[r2SCAN+rVV10] clean cobalt (0001) surface, dicarbonyl(cyclopentadienyl)cobalt adsorbed on a full inhibitor layer of acetylacetone (enol) (bound by Hacac → C5H7O2* + ½ H2; 2.7 per nm²), less one molecule per cell,, A = 1.47 nm² per cell: closest C···Co contact, C of the molecule to Co of the surface = 1.92 Å, precursor Co height above the top non-hydrogen atom of the undisturbed layer = -0.9 Å, adsorbate net charge from Bader analysis = -1.29 e